Relaxed structures from a DFT study of interstitial O near the interface of monoclinic HfO2(001) on amorphous SiO2

They can include metastable forms and reference structures, such as a clean host or a free molecule. Learned potentials proposed many of the starting structures, and made any amorphous part.

A periodic cell (Hf50O179Si39, charge +1, net moment 1 μB), relaxed in r2SCAN:
268
Lattice="11.4649 0 0 0.1224 11.5557 0 0 0 26.6217" pbc="T T T"
O 0.529 4.08 0.046
O 10.486 1.836 0.096
O 2.882 8.644 0.092
O 7.936 8.847 0.115
O 3.442 11.319 0.089
O 1.176 6.733 0.207
O 6.135 4.162 0.299
O 2.777 2.293 0.514
O 9.646 5.295 0.539
O 0.589 9.31 0.512
O 7.447 0.25 0.63
Hf 5.672 11.404 0.677
O 5.466 7.006 0.754
Hf 3.553 6.781 0.935
Hf 9.995 9.019 0.969
Hf 0.776 2.235 1.21
Hf 7.749 4.497 1.228
Hf 9.122 0.79 1.393
Hf 4.715 3.193 1.38
Hf 2.402 10.1 1.544
Hf 0.133 5.584 1.575
Hf 6.825 7.993 1.673
O 1.183 0.313 1.774
O 8.298 2.691 1.803
O 3.601 4.902 1.752
O 5.844 9.726 1.887
O 10.633 7.358 2.005
O 5.471 1.453 2.371
O 10.129 10.694 2.402
O 0.912 3.774 2.539
O 7.75 6.167 2.462
O 3.287 8.355 2.57
O 10.81 1.753 2.735
O 8.614 8.674 2.724
O 6.292 4.03 2.82
O 1.667 6.276 2.83
O 3.853 10.972 2.777
O 3.543 2.857 3.238
O 10.331 5.12 3.238
O 8.145 0.564 3.291
O 1.247 9.739 3.28
O 5.891 7.583 3.5
Hf 0.209 0.005 3.646
Hf 7.138 2.297 3.674
Hf 2.618 4.622 3.689
Hf 9.496 6.971 3.701
Hf 4.832 9.35 3.738
Hf 3.972 1.056 4.022
Hf 10.857 3.355 4.143
Hf 1.772 7.934 4.124
Hf 8.669 10.305 4.089
Hf 6.319 5.69 4.162
O 1.934 0.797 4.407
O 6.652 10.041 4.449
O 8.851 3.048 4.5
O 4.32 5.397 4.477
O 11.227 7.559 4.569
O 5.865 1.312 5.041
O 1.307 3.636 5.101
O 8.22 5.925 5.118
O 10.548 10.547 5.053
O 3.65 8.244 5.167
O 11.142 1.468 5.334
O 4.364 10.721 5.347
O 6.592 3.778 5.386
O 2.062 6.078 5.422
O 8.947 8.383 5.375
O 3.595 2.04 5.92
O 1.365 8.965 5.936
O 8.279 11.291 5.938
O 10.498 4.377 5.969
O 5.96 6.585 6.061
Hf 1.588 1.74 6.273
Hf 8.478 4.054 6.335
Hf 10.85 8.621 6.335
Hf 6.277 10.966 6.278
Hf 3.933 6.361 6.366
Hf 9.902 0.418 6.702
Hf 5.321 2.746 6.71
Hf 3.107 9.652 6.739
Hf 0.771 5.068 6.772
Hf 7.711 7.336 6.774
O 2.124 11.437 7.034
O 8.955 2.229 7.123
O 4.359 4.529 7.142
O 6.71 9.115 7.084
O 11.318 6.861 7.242
O 6.21 1.047 7.664
O 1.651 3.362 7.716
O 10.884 10.277 7.657
O 8.585 5.651 7.773
O 4.009 7.952 7.783
O 0.095 1.301 7.939
O 4.782 10.525 7.926
O 7.015 3.629 7.993
O 2.447 5.925 8.048
O 9.351 8.196 8.04
O 8.848 0.092 8.544
O 2.022 9.303 8.54
O 4.289 2.432 8.568
O 11.158 4.726 8.631
O 6.677 7.03 8.693
Hf 7.899 1.87 8.895
Hf 5.698 8.808 8.905
Hf 1.076 11.114 8.861
Hf 3.324 4.211 8.954
Hf 10.23 6.523 9.069
Hf 4.703 0.584 9.274
Hf 0.119 2.905 9.342
Hf 7.112 5.195 9.428
Hf 2.499 7.54 9.44
Hf 9.402 9.831 9.356
O 2.69 0.299 9.645
O 7.405 9.566 9.698
O 9.619 2.475 9.842
O 5.098 4.87 9.857
O 0.542 7.115 9.935
O 11.292 10.107 10.228
O 6.579 0.824 10.262
O 2.015 3.145 10.303
O 8.967 5.381 10.405
O 4.473 7.71 10.418
O 0.413 1 10.527
O 7.319 3.277 10.543
O 5.137 10.205 10.496
O 2.838 5.58 10.651
O 9.69 7.924 10.747
O 4.298 1.549 11.118
O 2.2 8.797 11.16
O 8.981 10.911 11.163
O 11.255 3.849 11.268
Hf 2.257 1.373 11.417
O 6.719 6.065 11.536
Hf 9.206 3.621 11.595
Hf 7.059 10.462 11.581
Hf 4.732 5.807 11.658
Hf 0.12 8.234 11.735
Hf 6.136 2.166 11.816
Hf 4.013 9.2 11.86
Hf 10.761 11.508 11.85
Hf 1.528 4.619 12.064
O 2.816 10.934 12.141
O 7.395 8.714 12.319
Hf 8.398 7.024 12.37
O 5.01 3.83 12.503
O 1.494 6.869 12.608
O 11.03 9.812 12.742
O 9.641 1.64 12.778
O 2.541 2.924 12.837
O 7.221 0.638 12.872
O 7.61 3.047 13.048
O 4.101 7.573 13.046
O 3.053 0.255 13.067
O 9.328 4.941 13.092
O 5.352 10.515 13.06
O 0.68 0.66 13.156
O 10.488 7.059 13.159
O 3.265 5.327 13.319
Si 8.261 1.682 13.649
Si 3.989 3.102 13.581
Si 2.74 6.83 13.64
O 4.85 1.628 13.688
O 0.45 4.785 13.678
Si 10.556 5.584 13.958
Si 5.031 0.022 14.292
O 8.093 6.965 14.347
O 1.649 9.876 14.287
Si 0.855 11.335 14.512
O 3.838 3.501 15.092
O 2.343 7.437 15.083
O 10.821 11.065 15.099
O 6.234 0.199 15.342
O 8.238 1.677 15.27
O 4.048 10.958 15.273
Si 1.607 8.817 15.541
O 8.949 9.167 15.509
O 10.368 5.388 15.552
O 1.608 0.457 15.714
Si 8.233 7.71 15.759
O 11.507 8.632 15.871
Si 10.351 9.783 15.998
Si 6.916 1.364 16.221
O 5.993 2.704 16.387
O 6.77 7.879 16.395
Si 2.919 11.116 16.399
Si 4.612 3.565 16.502
O 2.37 9.611 16.741
O 4.798 5.145 16.771
O 9.06 6.972 16.972
Si 10.253 5.887 17.089
O 3.56 2.958 17.549
O 10.247 10.278 17.511
O 0.178 6.577 17.55
O 4.58 7.704 17.639
O 3.387 0.307 17.685
O 7.213 0.778 17.693
Si 6.086 8.322 17.778
Si 4.218 6.141 17.923
O 6.312 9.91 17.871
O 2.637 5.983 18.108
O 9.994 4.736 18.24
Si 3.075 1.715 18.441
O 1.494 1.767 18.725
Si 7.029 11.088 18.72
Si 1.221 6.37 18.765
Si 10.068 10.579 19.078
O 6.665 7.694 19.171
O 4.994 5.659 19.254
O 10.748 0.377 19.425
O 8.468 10.69 19.37
O 1.351 7.723 19.619
Si 10.707 4.402 19.698
O 0.666 5.179 19.707
O 3.971 1.778 19.765
Si 0.367 1.487 19.861
O 10.754 9.383 19.933
O 5.937 11.41 19.863
O 10.979 2.844 19.993
Si 6.158 6.436 20.056
O 7.403 5.463 20.334
Si 0.742 8.919 20.496
O 1.823 10.138 20.457
Si 4.824 0.798 20.718
O 9.817 4.897 20.958
O 1.169 1.011 21.212
O 5.477 6.826 21.485
O 5.862 1.698 21.554
Si 8.342 5.025 21.575
Si 2.191 11.249 21.595
O 3.799 11.551 21.575
O 5.239 4.191 21.98
O 0.568 8.47 22.048
O 7.769 3.599 22.16
Si 6.268 3.005 22.388
Si 5.038 5.695 22.559
O 8.297 6.192 22.724
O 1.703 10.616 23.031
O 3.541 5.817 23.092
Si 0.747 9.326 23.407
O 6.075 2.501 23.927
O 5.989 5.82 23.865
Si 7.379 6.595 24.014
O 10.77 9.79 23.955
O 10.13 0.688 24.321
O 7.101 8.159 24.272
O 11.234 2.979 24.406
O 1.696 4.693 24.355
O 8.273 10.409 24.499
O 3.537 1.427 24.586
Si 3.211 5.175 24.55
O 1.34 8.398 24.593
O 10.689 5.492 24.757
Si 9.805 10.755 24.797
Si 4.809 2.435 24.905
O 4.121 3.885 24.946
Si 0.322 4.356 25.056
Si 11.088 1.606 25.195
O 8.122 6.017 25.346
Si 7.266 9.413 25.296
O 1.124 1.07 25.67
O 3.45 6.228 25.698
O 5.934 10.199 25.719
Si 9.675 6.207 25.784
Si 2.759 1.091 25.971
O 10.132 7.717 26.009
Si 1.383 8.215 26.19
O 5.212 1.826 26.378
O 9.971 10.764 26.42

A periodic cell (Hf50O179Si39, charge +1, net moment 1 μB), relaxed in r2SCAN:
268
Lattice="11.4649 0 0 0.1224 11.5557 0 0 0 26.6217" pbc="T T T"
O 10.5 1.845 0.112
O 0.525 4.087 0.062
O 2.903 8.646 0.108
O 7.955 8.838 0.103
O 3.457 11.332 0.082
O 1.185 6.739 0.233
O 6.189 4.163 0.297
O 2.801 2.308 0.511
O 9.659 5.33 0.517
O 0.612 9.326 0.525
O 7.474 0.274 0.614
Hf 5.705 11.416 0.655
O 5.479 7.019 0.773
Hf 3.567 6.792 0.98
Hf 10.018 9.032 0.977
Hf 0.797 2.253 1.216
Hf 7.789 4.513 1.238
Hf 9.144 0.8 1.398
Hf 4.752 3.203 1.361
Hf 2.432 10.12 1.546
Hf 0.147 5.595 1.582
Hf 6.848 8.01 1.67
O 1.21 0.331 1.773
O 8.342 2.712 1.818
O 3.643 4.905 1.761
O 5.881 9.753 1.888
O 10.659 7.375 2.015
O 5.503 1.474 2.354
O 10.159 10.713 2.412
O 0.941 3.796 2.544
O 7.777 6.193 2.464
O 3.32 8.384 2.58
O 10.843 1.772 2.748
O 8.64 8.696 2.731
O 6.329 4.052 2.822
O 1.712 6.297 2.817
O 3.883 10.995 2.776
O 3.579 2.878 3.23
O 10.341 5.134 3.232
O 8.161 0.579 3.279
O 1.275 9.763 3.279
O 5.923 7.615 3.501
Hf 0.249 0.03 3.651
Hf 7.18 2.325 3.672
Hf 2.66 4.643 3.685
Hf 9.527 6.999 3.712
Hf 4.873 9.383 3.737
Hf 4.011 1.083 4.013
Hf 10.896 3.38 4.148
Hf 1.803 7.958 4.119
Hf 8.712 10.334 4.092
Hf 6.356 5.722 4.159
O 1.971 0.831 4.401
O 8.892 3.047 4.53
O 4.356 5.439 4.466
O 6.698 10.058 4.465
O 11.259 7.577 4.582
O 5.902 1.353 5.032
O 1.341 3.67 5.095
O 8.254 5.964 5.118
O 10.588 10.582 5.055
O 3.681 8.284 5.158
O 4.412 10.758 5.346
O 11.187 1.503 5.352
O 6.64 3.826 5.383
O 2.096 6.116 5.41
O 8.991 8.428 5.395
O 3.636 2.076 5.907
O 1.403 9.001 5.923
O 8.325 11.367 5.922
O 10.535 4.443 5.951
O 5.995 6.646 6.053
Hf 1.635 1.778 6.271
Hf 8.523 4.1 6.336
Hf 10.896 8.664 6.346
Hf 6.33 11.003 6.276
Hf 3.965 6.416 6.353
Hf 9.95 0.451 6.712
Hf 5.36 2.796 6.691
Hf 3.143 9.695 6.724
Hf 0.808 5.113 6.763
Hf 7.733 7.397 6.782
O 2.152 11.473 7.018
O 4.396 4.579 7.103
O 6.783 9.191 7.129
O 9.073 2.304 7.19
O 11.373 6.916 7.274
O 10.925 10.32 7.648
O 6.277 1.1 7.652
O 1.682 3.41 7.691
O 8.616 5.713 7.761
O 4.043 8.011 7.765
O 4.832 10.569 7.925
O 0.144 1.328 7.978
O 7.073 3.672 7.984
O 2.479 5.982 8.027
O 9.391 8.237 8.088
O 8.849 0.109 8.534
O 4.347 2.495 8.531
O 2.039 9.347 8.51
O 11.176 4.76 8.62
O 6.708 7.106 8.682
Hf 7.976 1.925 8.909
Hf 3.383 4.282 8.93
Hf 5.701 8.868 8.948
Hf 1.137 11.15 8.867
Hf 10.293 6.577 9.091
Hf 4.809 0.649 9.226
Hf 0.197 2.953 9.344
Hf 7.177 5.272 9.388
Hf 2.538 7.599 9.441
Hf 9.39 9.871 9.382
O 2.783 0.346 9.585
O 5.162 4.992 9.799
O 7.401 9.581 9.809
O 9.704 2.339 10.009
O 0.557 7.173 10.012
O 2.061 3.259 10.242
O 11.246 10.273 10.209
O 6.663 0.899 10.257
O 9.033 5.429 10.364
O 4.445 7.823 10.378
O 7.411 3.38 10.518
O 5.126 10.311 10.547
O 0.568 1.118 10.589
O 2.888 5.665 10.59
O 9.762 8.025 10.853
O 4.418 1.678 11.011
O 2.116 8.914 11.096
O 11.283 3.931 11.232
O 8.979 10.988 11.199
Hf 2.489 1.344 11.383
O 6.798 6.243 11.501
Hf 9.25 3.739 11.602
Hf 4.793 6.015 11.555
Hf 10.562 0.269 11.684
Hf 7.037 10.539 11.66
Hf 6.193 2.299 11.782
Hf 0.209 8.332 11.785
Hf 3.807 9.587 11.933
Hf 1.571 4.667 11.965
O 2.789 11.23 12.321
O 5.096 3.992 12.374
O 1.543 6.872 12.525
Hf 8.427 7.145 12.47
O 7.53 8.884 12.509
O 11.336 10.233 12.7
O 9.625 1.754 12.85
O 2.604 2.987 12.76
O 7.213 0.761 12.89
O 4.018 7.765 12.972
O 7.643 3.19 13.061
O 9.45 5.089 13.063
O 5.313 10.692 13.101
O 3.386 5.37 13.197
O 10.572 7.238 13.309
O 0.414 0.712 13.475
O 4.868 1.843 13.53
Si 4.029 3.378 13.482
O 0.545 4.868 13.629
Si 2.794 6.848 13.564
Si 8.22 1.805 13.689
Si 10.68 5.686 13.974
O 1.515 9.3 14.101
Si 4.914 0.305 14.205
O 0.526 1.855 14.151
Si 0.486 10.646 14.285
O 8.013 6.883 14.396
O 3.496 0.117 14.905
O 3.925 3.663 15.026
O 10.511 10.314 14.991
O 2.433 7.125 15.11
O 8.102 1.731 15.3
O 5.993 0.302 15.392
O 10.512 5.431 15.562
Si 1.836 8.568 15.554
O 1.223 11.286 15.648
Si 8.109 7.252 15.956
Si 2.746 11.091 16.125
O 9.203 8.422 16.18
Si 6.79 1.403 16.266
O 0.428 8.515 16.321
Si 10.482 9.36 16.302
O 2.948 9.479 16.286
O 5.891 2.74 16.515
Si 4.489 3.575 16.528
O 6.664 7.717 16.465
O 4.646 5.115 16.958
O 8.567 6.077 17.004
Si 10.085 5.534 17.133
O 3.329 2.87 17.395
O 3.042 0.244 17.493
O 10.386 10.255 17.618
O 7.148 0.732 17.683
O 4.418 7.697 17.652
O 11.163 6.537 17.822
Si 5.937 8.278 17.781
O 6.23 9.863 17.798
O 2.361 6.057 17.997
Si 3.971 6.17 17.99
O 10.102 4.252 18.159
Si 2.881 1.628 18.317
Si 6.97 11.013 18.672
O 1.341 1.738 18.767
Si 0.978 6.33 18.8
O 6.477 7.702 19.208
Si 10.023 10.528 19.158
O 8.406 10.591 19.306
O 4.643 5.785 19.411
O 10.636 0.341 19.577
O 3.892 1.609 19.559
Si 10.673 4.232 19.714
O 0.607 5.06 19.73
O 1.195 7.658 19.668
O 5.912 11.328 19.846
Si 0.304 1.412 19.976
Si 5.95 6.458 20.094
O 10.649 9.347 20.075
O 10.953 2.759 20.274
O 7.175 5.43 20.27
O 1.763 10.054 20.483
Si 4.757 0.747 20.61
Si 0.652 8.862 20.568
O 9.648 4.9 20.77
O 1.169 0.924 21.27
O 5.725 1.756 21.403
Si 8.202 5.012 21.451
O 3.784 11.495 21.521
O 5.426 6.872 21.576
Si 2.191 11.162 21.605
O 5.155 4.221 22.013
O 7.678 3.576 22.054
O 0.54 8.406 22.118
Si 6.176 2.997 22.308
Si 5.001 5.718 22.627
O 8.218 6.172 22.613
O 1.757 10.536 23.057
O 3.514 5.854 23.173
Si 0.765 9.285 23.451
O 6.034 2.428 23.831
O 5.99 5.818 23.906
Si 7.389 6.593 23.958
O 10.809 9.797 24
O 7.124 8.161 24.237
O 10.138 0.693 24.332
O 11.189 3 24.425
O 1.736 4.594 24.393
O 8.3 10.403 24.499
O 3.527 1.432 24.577
Si 3.222 5.149 24.605
O 1.359 8.354 24.625
O 10.766 5.542 24.755
Si 9.824 10.761 24.814
Si 4.82 2.413 24.874
O 4.182 3.884 24.961
Si 0.333 4.354 25.069
Si 11.086 1.62 25.206
O 8.19 6.03 25.256
Si 7.288 9.4 25.28
O 1.129 1.098 25.673
O 5.96 10.193 25.711
O 3.441 6.189 25.765
Si 9.714 6.239 25.759
Si 2.765 1.104 25.97
O 10.163 7.747 26.011
Si 1.401 8.216 26.219
O 5.243 1.822 26.347
O 9.984 10.779 26.437

A periodic cell (Hf50O179Si39, charge +1, net moment 1 μB), relaxed in r2SCAN:
268
Lattice="11.4649 0 0 0.1224 11.5557 0 0 0 26.6217" pbc="T T T"
O 0.526 4.078 0.042
O 10.483 1.834 0.089
O 2.883 8.642 0.089
O 7.935 8.842 0.108
O 3.441 11.316 0.085
O 1.18 6.729 0.206
O 6.133 4.16 0.291
O 2.775 2.291 0.508
O 9.645 5.294 0.535
O 0.588 9.307 0.509
O 7.447 0.248 0.623
O 5.468 7.003 0.749
Hf 5.673 11.401 0.67
Hf 3.556 6.779 0.929
Hf 9.994 9.018 0.964
Hf 0.773 2.235 1.204
Hf 7.745 4.497 1.221
Hf 9.121 0.79 1.388
Hf 4.714 3.191 1.373
Hf 2.402 10.099 1.542
Hf 0.133 5.583 1.572
O 3.6 4.903 1.746
Hf 6.825 7.993 1.669
O 1.183 0.312 1.768
O 8.296 2.692 1.794
O 5.844 9.726 1.882
O 10.634 7.359 2
O 5.47 1.453 2.363
O 10.129 10.694 2.397
O 0.913 3.774 2.534
O 7.75 6.168 2.458
O 3.288 8.354 2.568
O 10.809 1.755 2.728
O 8.614 8.675 2.719
O 6.291 4.032 2.812
O 1.665 6.277 2.83
O 3.853 10.972 2.772
O 3.543 2.859 3.23
O 10.333 5.124 3.235
O 8.146 0.566 3.284
O 1.249 9.741 3.279
O 5.891 7.585 3.495
Hf 0.21 0.007 3.639
Hf 7.141 2.3 3.666
Hf 2.62 4.625 3.685
Hf 9.498 6.974 3.697
Hf 4.832 9.351 3.735
Hf 3.974 1.058 4.014
Hf 10.859 3.357 4.137
Hf 1.774 7.935 4.123
Hf 8.671 10.307 4.083
Hf 6.32 5.693 4.157
O 1.935 0.799 4.399
O 6.654 10.042 4.443
O 8.852 3.055 4.49
O 4.321 5.402 4.472
O 11.228 7.566 4.566
O 5.867 1.316 5.032
O 10.55 10.551 5.048
O 1.309 3.641 5.094
O 8.223 5.931 5.113
O 3.652 8.25 5.167
O 11.144 1.472 5.322
O 4.366 10.725 5.344
O 6.595 3.786 5.376
O 2.065 6.084 5.42
O 8.949 8.389 5.371
O 3.596 2.047 5.906
O 1.369 8.968 5.939
O 8.281 11.294 5.93
O 10.501 4.38 5.964
O 5.964 6.591 6.056
Hf 1.59 1.747 6.263
Hf 8.48 4.063 6.327
Hf 10.852 8.629 6.332
Hf 6.281 10.967 6.271
Hf 3.935 6.368 6.363
Hf 9.904 0.425 6.691
Hf 5.321 2.753 6.696
Hf 3.108 9.66 6.742
Hf 0.771 5.076 6.77
Hf 7.714 7.343 6.771
O 2.125 11.444 7.03
O 8.954 2.233 7.106
O 4.363 4.536 7.134
O 6.716 9.121 7.084
O 11.319 6.871 7.236
O 6.214 1.053 7.652
O 1.652 3.368 7.708
O 10.893 10.286 7.655
O 8.589 5.659 7.768
O 4.013 7.959 7.785
O 0.095 1.31 7.922
O 4.789 10.528 7.922
O 7.018 3.637 7.984
O 2.452 5.929 8.046
O 9.357 8.21 8.039
O 8.853 0.101 8.533
O 4.289 2.436 8.542
O 11.166 4.745 8.626
O 2.033 9.321 8.555
O 6.684 7.039 8.689
Hf 7.907 1.882 8.882
Hf 3.329 4.215 8.948
Hf 5.703 8.813 8.909
Hf 1.071 11.131 8.857
Hf 10.237 6.534 9.067
Hf 4.727 0.596 9.252
Hf 0.126 2.911 9.333
Hf 7.114 5.204 9.42
Hf 2.511 7.546 9.443
Hf 9.411 9.847 9.353
O 2.704 0.306 9.626
O 7.418 9.573 9.7
O 9.612 2.509 9.819
O 5.101 4.878 9.851
O 0.543 7.141 9.932
O 11.294 10.129 10.23
O 6.594 0.832 10.251
O 2.024 3.149 10.294
O 8.964 5.396 10.404
O 4.497 7.718 10.422
O 0.383 1.077 10.511
O 7.318 3.291 10.536
O 5.149 10.217 10.496
O 2.838 5.584 10.65
O 9.695 7.93 10.753
O 4.315 1.587 11.066
O 2.236 8.742 11.182
O 8.992 10.956 11.154
O 11.249 3.875 11.252
Hf 2.293 1.342 11.377
O 6.718 6.071 11.537
Hf 9.204 3.63 11.583
Hf 7.075 10.473 11.576
Hf 4.73 5.819 11.653
Hf 0.106 8.238 11.748
Hf 6.133 2.181 11.796
Hf 4.035 9.227 11.88
O 1.79 10.909 11.857
Hf 10.771 11.523 11.865
Hf 1.525 4.604 12.051
O 7.41 8.728 12.324
Hf 8.394 7.024 12.371
O 3.04 11.057 12.377
O 4.994 3.833 12.498
O 1.479 6.853 12.601
O 10.945 9.806 12.742
O 9.623 1.644 12.784
O 2.521 2.877 12.828
O 7.194 0.645 12.884
O 7.596 3.055 13.047
O 4.091 7.569 13.044
O 9.329 4.936 13.087
O 5.363 10.521 13.066
O 10.484 7.055 13.174
O 0.64 0.726 13.281
O 3.252 5.316 13.324
O 4.771 1.592 13.591
Si 3.965 3.092 13.559
Si 2.726 6.825 13.632
Si 8.24 1.689 13.65
O 0.451 4.767 13.671
Si 10.56 5.569 13.954
Si 5.011 0.06 14.256
O 8.067 6.931 14.343
O 1.558 9.896 14.322
Si 0.77 11.341 14.599
O 3.832 3.445 15.083
O 2.314 7.447 15.066
O 10.722 11.045 15.123
O 3.849 11.138 15.068
O 8.184 1.654 15.27
O 6.128 0.209 15.392
O 10.369 5.361 15.546
O 8.941 9.103 15.53
Si 1.604 8.828 15.56
Si 8.212 7.655 15.765
O 1.46 0.429 15.857
O 11.521 8.656 15.973
Si 10.312 9.759 16.042
Si 6.875 1.363 16.242
O 5.977 2.717 16.413
O 6.749 7.838 16.399
Si 2.891 11.152 16.364
Si 4.586 3.568 16.498
O 4.754 5.156 16.733
O 2.469 9.607 16.703
O 9.03 6.905 16.977
Si 10.244 5.845 17.087
O 0.164 6.544 17.546
O 10.169 10.269 17.545
O 3.455 0.336 17.608
O 3.536 2.985 17.563
O 7.192 0.767 17.705
O 4.571 7.702 17.657
Si 6.085 8.302 17.784
Si 4.207 6.136 17.916
O 6.334 9.887 17.866
O 2.628 5.984 18.123
O 9.998 4.693 18.239
Si 3.087 1.703 18.422
O 1.508 1.695 18.716
Si 7.016 11.074 18.732
Si 1.206 6.364 18.766
Si 10.039 10.577 19.112
O 5.009 5.626 19.222
O 6.669 7.673 19.173
O 10.738 0.366 19.439
O 8.444 10.704 19.421
O 1.322 7.728 19.604
Si 10.712 4.381 19.701
O 0.659 5.179 19.718
O 3.974 1.755 19.751
Si 0.378 1.461 19.861
O 5.906 11.371 19.862
O 11.012 2.83 19.988
Si 6.159 6.407 20.043
O 10.732 9.381 19.961
O 7.403 5.438 20.329
Si 0.727 8.914 20.502
O 1.812 10.13 20.461
Si 4.816 0.78 20.718
O 9.814 4.865 20.959
O 1.169 1 21.221
O 5.865 1.68 21.54
O 5.465 6.799 21.464
Si 8.341 5.004 21.573
Si 2.187 11.237 21.602
O 3.793 11.543 21.583
O 5.232 4.17 21.975
O 0.569 8.454 22.052
O 7.764 3.582 22.162
Si 6.264 2.986 22.382
Si 5.034 5.677 22.55
O 8.297 6.178 22.716
O 1.701 10.602 23.036
O 3.539 5.806 23.086
Si 0.744 9.314 23.41
O 6.068 2.48 23.918
O 5.99 5.811 23.852
Si 7.379 6.586 24.006
O 10.766 9.781 23.952
O 10.129 0.682 24.314
O 7.1 8.151 24.264
O 11.234 2.975 24.401
O 1.694 4.689 24.355
Si 3.211 5.169 24.547
O 8.271 10.402 24.492
O 3.531 1.421 24.581
O 1.337 8.386 24.594
O 10.687 5.488 24.752
Si 9.803 10.75 24.791
Si 4.804 2.426 24.899
O 4.122 3.88 24.939
Si 0.32 4.352 25.052
Si 11.086 1.601 25.189
O 8.121 6.011 25.339
Si 7.265 9.405 25.289
O 1.12 1.063 25.666
O 3.454 6.224 25.692
O 5.933 10.193 25.713
Si 9.674 6.204 25.78
Si 2.754 1.086 25.968
O 10.132 7.714 26.005
Si 1.383 8.211 26.19
O 5.209 1.821 26.372
O 9.97 10.761 26.414
